Computed values

Crystal, Symmetry, Case, Functional, Result
Cu₅Sn, "Cmmm, #65", "(100) surface plane, 5.7 Å slab", GGA-PBEsol, DOS within ~0.2 eV of EF 0.397 states/eV per atom
ordered Cd₀.₇₅Zn₀.₂₅S₀.₂₅Se₀.₇₅, "P3m1, #156", "Se-site Te (site 2 of 3), 1 out of 12", GW (G₀W₀@r2SCAN), computed maximum gap around the Fermi energy 1.446 eV; computed energy separation between the highest filled and lowest empty states 1.446 eV